{"compound": "hexagonal Ta5N6", "space_group": "No. 193", "system": "interstitial oxygen (O(i)) diffusion", "method": "r²SCAN+rVV10 on rescaled r²SCAN geometries", "remark": "not checked against measurements; the real crystal is probably full of vacancies, unlike this ideal one; a lower path may have been missed", "migration barrier for diffusion along [001] (without zero-point energy) [eV]": 2.03, "migration barrier for diffusion along [001] (with zero-point energy from r2SCAN) [eV]": 1.98}